Simulation summary

surface-fluorinated monoclinic HfO2(-111) (F areal density 18.3 nm⁻²), one impact of a neutral 25 eV Ar atom, incident at 75° from the normal, on a line that passes 0.66 Å from F 1.8 Å above the top and 1.29 Å from F 1.0 Å above the top, slab at 0 K, depths below the host's highest atom, negative above it / r2SCAN molecular dynamics (remark: one trajectory, not a mean) / kinetic energy carried by the projectile 36.7 fs into the trajectory 24.91 eV / kinetic energy carried by the projectile 42.7 fs into the trajectory 24.84 eV / kinetic energy carried by the projectile 60.5 fs into the trajectory 24.61 eV / kinetic energy carried by the projectile 75 fs into the trajectory 17.79 eV / kinetic energy carried by the projectile 102.9 fs into the trajectory 15.25 eV / kinetic energy carried by the projectile 125.6 fs into the trajectory 15.27 eV
aqueous conversion of [Ce(C2O4)(OH)(H2O)5]⁺ (square antiprismatic, singlet, ligand bound by 2 carboxyl O) to [Ce(C2O4)(OH)(H2O)4]⁺ (pentagonal bipyramidal, singlet, ligand bound by 2 carboxyl O), balanced by liquid water; ligand, in any protonation state: oxalate / LC-ωPBE-D3(BJ)/SMD//B3LYP-D4 with no outer waters (remark: not checked against measurements) / standard Gibbs energy change at 25 °C -11.7 kJ mol⁻¹
aqueous conversion of [Ce(C4H4O4)(H2O)8]⁺ (capped square antiprismatic, doublet, ligand bound by 1 carboxyl O) to [Ce(C4H4O4)(H2O)7]⁺ (dodecahedral, doublet, ligand bound by 1 carboxyl O), balanced by liquid water; ligand, in any protonation state: succinate / r2SCAN-D4/SMD//B3LYP-D4 with no outer waters (remark: not checked against measurements; Ce's f orbital was held fixed, which can move it by several kJ/mol) / standard Gibbs energy change at 25 °C 13.5 kJ mol⁻¹
reaction Zr(N(CH3)2)2* → Zr(N(CH3)2)* + N(CH3)2* on Al-terminated D023-ZrAl3(110) / optB88-vdW//rev-vdW-DF2 (remark: the same calculation in rev-vdW-DF2 missed its lab check; a much lower path may exist; no saddle was found on the path) / E_max(proposed path) − E(adsorbed reactant) 1.02 eV
3C-carborundum, boron replacing silicon complexed with boron replacing silicon, 3C polytype, charge -1, Cs symmetry, local vibrational mode: the 3rd highest of 4, mostly of atoms other than the defect's B and B, in a phonon gap / DFT-r2SCAN (remark: its lab check passed, but had no case like this) / ν_harm 699 cm^-1 / ω_harm (¹¹B → ¹⁰B at both defect B atoms) 701 cm^-1
non-crystalline Al2O3 layer over a non-crystalline In3GaZn2O8 underlayer, O atom (bonded to 3 Al at 1.83 to 2.13 Å and 1 In at 2.36 Å; 2.3 Å from the defect's centre; 2.0 Å into the amorphous Al2O3 from the interface) at an O vacancy (charge 0; 1.2 Å into the amorphous Al2O3 from the interface) in a stack / HSE06 ΔSCF (remark: atoms' shifts narrowly missed their lab check; one small model of the interface) / O 1s core-level shift with respect to the mean binding energy in the interior of a-Al2O3 without the defect 0.30 eV
gas-phase dissociation NiPr2⁺ (rearranged) → NiPr⁺ (rearranged) + iPr, parent molecule: diisopropylaminyl radical / ωB97M-V//ωB97X-D3(BJ) (remark: not checked against measurements) / D(0 K) 4.86 eV
hydroxylated monoclinic ZrO2(-111), with 4.5 bridging OH per nm², surface O atom (bonded to 3 Zr, and to Al of the adsorbate; 0.9 Å below the adsorbate-free surface's top heavy atom) beside intact adsorbed AlMe2Cl, coverage 0.75 per nm² / r2SCAN on r2SCAN+rVV10 geometries (remark: partly dissociated, with a bond stretched by over 18%; a bond of the surface opens) / Bader atomic charge q(O) in the electronic ground state -1.48 e / Bader charge on core-ionised O, counting the hole's positive charge -0.90 e
dissociation of adsorbed SiH2Cl2 into adsorbed SiHCl2 and adsorbed H on Ni-terminated δ-Ni2Si(100), axes ordered b < a < c, at a PF3 precoverage of 2.9 nm⁻², 1.05 nm² cell / optB88-vdW//rev-vdW-DF2 (remark: not checked against measurements; the layer rearranges into a higher form than its reference, and a lower one may exist; it may split as it lands) / energy change of the surface reaction, each species adsorbed on its own -0.29 eV
NaCl-type AlN with 25% Mg and 25% Sn substitution on the cation sublattice, stress-free, one quasi-random Al24Mg12Sn12N48 cell / DFT-r2SCAN (remark: not checked against measurements) / a 4.271 Å
the aqueous reaction HCl + Al(NH2)2(NH3)(NHAl(NH2)2(NH3)) → AlCl(NH2)2(NH3) + Al(NH2)3(NH3), undissociated molecules at 1 mol/L in pure water, no explicit solvent / DLPNO-CCSD(T)/CBS//B3LYP-D4 plus ωB97M-V/SMD solvation (remark: checked against only a few measurements) / G(products) − G(reactants) at 25 °C -102.6 kJ mol⁻¹
interstitial H in a non-crystalline In-Ga-Zn mixed oxide (In:Ga:Zn = 1:3:6 by moles of metal), 154-atom sample no. 3, Fermi level at the conduction band minimum, against ½H2 / HISS (remark: a learned potential made the glass; not checked against measurements) / minimum formation energy among the sites for charge +1 -0.46 eV